[r2SCAN on r2SCAN+rVV10 geometries] a free-standing (110) film of 6 cation layers cut from rutile (P42/mnm) TiO2, 2×1 cell, bare, doped with 1 Hf for Ti per 38 Å² cell, dopants in the outermost cation layer (remark: the same calculation in r2SCAN+rVV10 missed its lab check): segregation energy from the film's middle (negative if favorable) = 0.101 eV per Hf